DFT results

Calculations on IrMn7O16 (Cmmm, No. 65) with r²SCAN+U yield a shear modulus of 115 GPa and a Young's modulus of 296 GPa. With r²SCAN+rVV10, we obtain for Cs2SiTe3 (C2/m, No. 12) a shear modulus of 5 GPa and a Young's modulus of 13 GPa. With r²SCAN+U, we obtain for Ni3LaO6 (C2/m, No. 12) a net magnetic moment of 0.00 μB/atom. Calculations on Co3GeSi5 (P3m1) with DFT (PBEsol) yield a bulk modulus of 185 GPa. Calculations on BaTeF (Cmce) with r2SCAN meta-GGA yield a density of 5.42 g/cm³ and a cohesive energy of 4.48 eV/atom. With r²SCAN+rVV10, we obtain for the (100) surface of InPb3Bi (Cm) a surface energy of 0.51 J/m2. Calculations on SrGa2O4 (Pmmn) with PBE0 yield a net magnetic moment of 0.00 μB/atom. Calculations on ZrNi3Y4O14 (R-3m, No. 166) (temperature: 300, grain: 50, mass of: Y, mass: 44.0) with Boltzmann equation in PET-MAD, on a structure that the potential relaxed and DFT didn't, with Y's mass set to 44 yield a share of the lattice thermal conductivity that is tunnelling between modes at 300 K by the Boltzmann equation in a learned potential, with one element's mass changed of 15.08 %, a share of the heat-carrying phonons' scattering that is by four-phonon collisions at 300 K by the Boltzmann equation in a learned potential, with one element's mass changed of 15.0 %, a free path beyond which half of the heat is carried at 300 K by the Boltzmann equation in a learned potential, with one element's mass changed of 34.7 nm, a lattice thermal conductivity along a at 300 K by the Boltzmann equation in a learned potential, with one element's mass changed of 4.42 W/(m K), a lattice thermal conductivity along b at 300 K by the Boltzmann equation in a learned potential, with one element's mass changed of 4.42 W/(m K) and a lattice thermal conductivity along c at 300 K by the Boltzmann equation in a learned potential, with one element's mass changed of 4.56 W/(m K). Calculations on hexagonal lanthanum sesquioxide (P-3m1, No. 164) with HSE06 hybrid DFT yield a computed least direct gap of 5.42 eV. As measured, La2O3 (C-form, Ia-3) has an optical gap of 5.6 eV (film, onset of strong absorption, UV absorption edge). Calculations on a (21-30) slab of Sn2Cu3Sb (P63/mmc, No. 194) with r2SCAN meta-GGA yield a work function of 4.37 eV. With r²SCAN with the coupling to phonons, we obtain for NbTi2C2 (C2/c, No. 15) a Sommerfeld coefficient γ in r2SCAN, with any correction for spin-orbit coupling of 7.22 mJ/(mol K²). With phonons at Γ and the response to a field (r²SCAN+rVV10), we obtain for Cu3ThLaBaSb4 (Cc, No. 9) (temperature: 300, bands: hse06, carriers: holes, doping: 19) a static permittivity, as AMSET was given it of 28.1 and a polar phonon's effective energy of 15 meV. With HSE06 hybrid DFT, we obtain for Ga2ZnGeN4 (Cmc21, No. 36) (temperature: 300) a lattice thermal conductivity along c at 300 K by the Boltzmann equation in HSE06 of 104.15 W/(m K). Calculations on a (0001) slab of dinickel germanide (Ni2Ge) (P-62m, No. 189) (spin-paired calculation) with r2SCAN meta-GGA yield a surface energy of 1.63 J/m2. With HSE06 hybrid DFT, we obtain for BeZnTe2 (P-4m2, No. 115) a net magnetic moment of 0.00 μB/atom. With r2SCAN meta-GGA, we obtain for a (001) slab of PtMo2 (Cmcm, No. 63) a surface energy of 2.37 J/m2. With r²SCAN+rVV10, we obtain for a (2-10) slab of SnGa3CdP5 (P1, No. 1) a surface energy of 0.95 J/m2. Calculations on SiN2 (P-6m2, No. 187) with r2SCAN meta-GGA yield a net magnetic moment of 0.00 μB/atom. With AMSET (r²SCAN's bands fitted to HSE06's, with spin-orbit coupling), we obtain for AlGa12InN14 (Pmc21, No. 26) a mobility of holes at 300 K by AMSET of 68 cm²/(V s), a peak power factor with holes at 300 K by AMSET of 11.1 μW/(cm K²), a Seebeck coefficient with 10¹⁹ holes per cm³ at 300 K by AMSET of 347 μV/K, a peak figure of merit with holes at 300 K for an assumed lattice of 0.26, a mobility of holes at 300 K by AMSET along the second-best axis of 67 cm²/(V s) and a rate at which polar phonons scatter holes in the pure crystal at 300 K of 10.3 per ps. With r²SCAN+rVV10, we obtain for nickel(II) stannate (NiSnO3) (R-3, No. 148) (temperature: 300) a share of the heat-carrying phonons' scattering that is by four-phonon collisions at 300 K by the Boltzmann equation in r2SCAN of 3.0 % and a free path beyond which half of the heat is carried at 300 K by the Boltzmann equation in r2SCAN of 112.1 nm. Calculations on Mg3Ti4N7 (C2/m) with r2SCAN meta-GGA yield a volume of 9.7 Å³/atom. With r2SCAN meta-GGA, we obtain for GaMn3Ba2As4 (C222, No. 21) a largest atomic moment of 4.00 μB, a magnetisation of 0.25 T, a size of the spin polarisation at Fermi level of 37 % and a lead of parallel spins over the best other order of -244 meV per magnetic atom. Calculations on Be2ZnMgS4 (I-4, No. 82) with HSE06 hybrid DFT yield a computed band gap of 4.13 eV. Calculations on GaCuNi8Co6 (I4/mmm, No. 139) with r2SCAN meta-GGA yield a volume of 10.9 Å³/atom.